Calculated properties

HSE06 ΔSCF on r2SCAN+rVV10 geometries gives a C atom (in C2H6Ga; bonded to 3 H and Ga; one of 2 alike) of reacted GaMe3 (split into C2H6Ga (on O) and CH3 (on Si)) on dehydrated amorphous SiO2 with strained, exposed Si sites and 1.4 free OH/nm² (coverage 0.69 × 10¹⁴ cm⁻²) (remark: not checked against measurements; one small patch, and a learned potential made the glass; the surface is metastable, as it has a lower form; other products may be lower) a shift in carbon 1s binding energy from that of carbon bonded to 3 H and Ga in trimethylgallium vapour of 0.18 eV.
r2SCAN ΔSCF on r2SCAN+rVV10 geometries predicts that a C atom (bonded to 3 H and Si; C-Si 1.89 Å) of intact adsorbed SiHMe3 on adsorbate-free Ru (0001) facet (coverage 0.99 × 10¹⁴ cm⁻²) (remark: not checked against measurements; at best metastable, as a reacted form is lower) has a core-level C 1s binding-energy shift (relative to C bonded to 3 H and Si in gaseous SiHMe3, after adding the adsorbate-free surface's work function) of -1.38 eV, an initial-state part of the C 1s shift (relative to C bonded to 3 H and Si in gaseous SiHMe3, after adding the adsorbate-free surface's work function) of 1.42 eV and a final-state (screening) part of the C 1s shift (relative to C bonded to 3 H and Si in gaseous SiHMe3, after adding the adsorbate-free surface's work function) of -2.80 eV.
PBEsol ΔSCF on r2SCAN+rVV10 geometries gives a C atom (bonded to 3 H and Al; C-Al 1.95 Å) of intact adsorbed AlMe2Cl on hydroxylated monoclinic HfO2 (-111) facet with 2.3 terminal OH and 2.3 μ-OH groups per nm² (coverage 0.76 × 10¹⁴ cm⁻²) (remark: not checked against measurements) a C 1s XPS chemical shift vs. gas-phase Al(CH3)2Cl (its C bonded to 3 H and Al) of -1.80 eV.
PBEsol ΔSCF on r2SCAN+rVV10 geometries predicts that a C atom (bonded to 3 H and C; one of 2 alike) of intact adsorbed iPrOH on clean Si(100)-p(2×2) surface with asymmetric dimers (coverage 0.85 × 10¹⁴ cm⁻²) (remark: not checked against measurements) has a core-level C 1s binding-energy shift (relative to C bonded to 3 H and C in gaseous iPrOH) of -0.14 eV.